Calculated properties

Calculations on arsenic substituting for germanium (As_Ge) in ordered LaCuGe0.5Sn0.5 (P-6m2, #187) (on 1 of 4 sublattice sites) with TM yield a density of states within about 0.4 eV of the Fermi level of 0.605 states/eV per atom.

Calculations on a neutral carbon vacancy defect (Vac_C) in CaPt2B2C (I4/mmm, #139) (supercell size: 30 atoms) with r2SCAN yield a density of states within about 0.4 eV of the Fermi level of 0.179 states/eV per atom.

With LDA, we obtain for Zr4InC2Se (P-6m2, #187) a density of states within about 0.4 eV of the Fermi level of 0.262 states/eV per atom.

Calculations on FeCoB2 (Amm2) with PBEsol yield a density of states within about 0.4 eV of the Fermi level of 0.754 states/eV per atom, a spin polarisation near the Fermi level of -15.92 %, a shear modulus (Hill average) of 143.3 GPa, a Young's modulus (Hill average) of 373.1 GPa, a largest spin moment on one atom of 0.785 μB and an energy of mixing from FeB and CoB in the Cmcm structure of 6.570 meV/atom.

Calculations on BaSrIrBiO6 (P1) with r2SCAN yield a density of states within about 0.4 eV of the Fermi level of 0.320 states/eV per atom, a spin polarisation near the Fermi level of -83.74 %, a shear modulus (Hill average) of 32.21 GPa, a Young's modulus (Hill average) of 89.50 GPa, a highest zone-centre vibration of the computed cell of 668.3 cm⁻¹ and a largest spin moment on one atom of 0.961 μB.

Calculations on Au substituting for Ga in Ta2GaC MAX phase (P63/mmc) (1 in 8) with optB86b-vdW yield a density of states within about 0.4 eV of the Fermi level of 0.371 states/eV per atom.

With MS1, we obtain for Hf4AuZn3 (Pmm2, #25) a density of states within about 0.4 eV of the Fermi level of 0.863 states/eV per atom.

With OFR2, we obtain for LaNi3GaB (P-31m) a density of states within about 0.4 eV of the Fermi level of 0.645 states/eV per atom.

With GFN1-xTB (tight binding), we obtain for B substituting for O in anti-CdI2-type Ti2O (P-3m1) (1 in 9) a density of states within about 0.4 eV of the Fermi level of 2.551 states/eV per atom.

Calculations on Al substituting for Si (next to 1 Si and 3 Sn) in Sn3Si2 (Cm) (1 in 12) with MVS yield a density of states within about 0.4 eV of the Fermi level of 0.133 states/eV per atom.

Calculations on Nb3Mo5CN7 (Pm, #6) with r2SCAN+D3(BJ)-ATM yield a density of states within about 0.4 eV of the Fermi level of 0.288 states/eV per atom.

With optPBE-vdW, we obtain for a neutral carbon antisite on the nitrogen site (C_N) (next to 6 Zr) in Zr4NbCN4 (R-3m, #166) (supercell size: 30 atoms) a density of states within about 0.4 eV of the Fermi level of 0.314 states/eV per atom.

With HSE06, we obtain for a neutral palladium antisite on the gold site (Pd_Au) (site 1 of 2) in La8Ir3PdAu4 (R-3m, #166) (supercell size: 32 atoms) a density of states within about 0.4 eV of the Fermi level of 0.485 states/eV per atom.

With HSE06, we obtain for yttrium substituting for indium (Y_In) in TiAl3-type Pd3In (doped with 12.5% yttrium) a density of states within about 0.4 eV of the Fermi level of 0.285 states/eV per atom.

Calculations on PdRhSe3 (R-3, #148) with LDA yield a density of states within about 0.4 eV of the Fermi level of 0.570 states/eV per atom.

Calculations on tin substituting for gallium (Sn_Ga) in Hf4GaC2Se (P-6m2, #187) (on 1 of 4 sublattice sites) with r2SCAN yield a density of states within about 0.4 eV of the Fermi level of 0.230 states/eV per atom.

Calculations on TiCo3Al2 (P4/mmm, #123) with PBEsol yield a density of states within about 0.4 eV of the Fermi level of 0.637 states/eV per atom, a spin polarisation near the Fermi level of 7.40 % and a largest spin moment on one atom of 0.364 μB.

With r2SCAN, we obtain for LaFe5Al7 (C2, #5) a density of states within about 0.4 eV of the Fermi level of 0.499 states/eV per atom, a spin polarisation near the Fermi level of -27.86 % and a largest spin moment on one atom of 2.607 μB.

Calculations on a neutral hydrogen interstitial (H_i) in SrY3Zn4 (P4/mmm, #123) (supercell size: 32 atoms) with r2SCAN yield a density of states within about 0.4 eV of the Fermi level of 0.671 states/eV per atom.

With r2SCAN, we obtain for Nb6Mo5Ge (C2/m) a density of states within about 0.4 eV of the Fermi level of 0.591 states/eV per atom.

With LDA, we obtain for USiS (P4/nmm, #129) a density of states within about 0.4 eV of the Fermi level of 1.696 states/eV per atom, a spin polarisation near the Fermi level of 45.05 % and a largest spin moment on one atom of 1.282 μB.

Calculations on CrB4 (Immm, #71) with optB88-vdW yield a density of states within about 0.4 eV of the Fermi level of 0.145 states/eV per atom.

With r2SCAN+SOC, we obtain for ZrWN2 (P-6m2, #187) a density of states within about 0.4 eV of the Fermi level of 0.362 states/eV per atom.

Calculations on a neutral aluminum antisite on the rhodium site (Al_Rh) in TaRh2Al (I4/mmm, #139) (supercell size: 32 atoms) with r2SCAN yield a density of states within about 0.4 eV of the Fermi level of 0.502 states/eV per atom.

With r2SCAN, we obtain for a neutral Ta-on-Mo antisite (site 2 of 5) in TaWMo14 (P4/mmm) (32-atom cell) a density of states within about 0.4 eV of the Fermi level of 0.509 states/eV per atom.

With OFR2, we obtain for Nb4Cr4CN3 (Amm2, #38) a density of states within about 0.4 eV of the Fermi level of 0.410 states/eV per atom.

With HSE06, we obtain for Ca3Pd2As4 (C2/m, #12) (remark: doubtful) a density of states within about 0.4 eV of the Fermi level of 0.266 states/eV per atom.

Calculations on a neutral Hf-on-Ir antisite in HfTiFeIr (F-43m) (32-atom cell) with optB88-vdW yield a density of states within about 0.4 eV of the Fermi level of 0.748 states/eV per atom, a spin polarisation near the Fermi level of 24.67 %, a net spin moment of the cell of 4.486 μB and a largest spin moment on one atom of 1.114 μB.

Calculations on a neutral indium vacancy defect (Vac_In) in InTe (Fm-3m, #225) (supercell size: 32 atoms) with r2SCAN yield a density of states within about 0.4 eV of the Fermi level of 0.415 states/eV per atom.

With LDA, we obtain for Ta3AlC2 (P63/mmc, #194) a density of states within about 0.4 eV of the Fermi level of 0.177 states/eV per atom.

With PBEsol, we obtain for IrCoGa2 (P4/mmm) a density of states within about 0.4 eV of the Fermi level of 0.431 states/eV per atom, a spin polarisation near the Fermi level of 4.93 % and a largest spin moment on one atom of 0.284 μB.

Calculations on a neutral indium vacancy defect (Vac_In) in Pd4Au3In2 (C2/m, #12) (supercell size: 36 atoms) with HSE06 (remark: doubtful) yield a density of states within about 0.4 eV of the Fermi level of 0.301 states/eV per atom.